Computed values

formula & symmetry & method & heat of formation [eV per atom] \\
\hline
Pt4GeSn & P-6m2 & GGA-PBEsol & -0.26 \\